Calculated properties

PET-OMat-S (machine-learned potential) run on MnGa2Al6 (space group P-62m), P-62m order with 0% unlike pairs finished: average volume per atom = 16 A^3/atom